Simulation summary

| compound | space group | method | remark | result |
|---|---|---|---|---|
| CaMg2Ni | No. 63 | r2SCAN meta-GGA | metallic, and in good metals electrons carry most of the heat | ratio of bulk modulus to shear modulus 2.14; longitudinal sound velocity vL 5.04 km/s; shear wave velocity 2.71 km/s; mean sound speed 3.02 km/s; TD 322 K; minimum lattice thermal conductivity κ_min 0.75 W/mK |
| Ru2TiGa | No. 123 | r2SCAN meta-GGA | - | plasma energy 4.94 eV; r.m.s. Fermi speed 4.63 ×10⁵ m/s; ρ0λ product 10.3 ×10⁻¹⁶ Ω m²; smallest intraband plasma frequency 4.38 eV; plasma frequency along the direction where it is highest 5.89 eV; product of resistivity and electron mean free path along the most favourable axis 7.88 ×10⁻¹⁶ Ω m² |
| PbPdIO6 | No. 5 | r2SCAN meta-GGA | - | average QTAIM charge of Pb 1.59 e; average QTAIM charge of Pd 1.32 e; average QTAIM charge of I 3.52 e; average QTAIM charge of O -1.07 e |
| CaGa2SnO6 | No. 148 | r2SCAN meta-GGA | - | energy separation between the two highest valence bands 0.00 eV |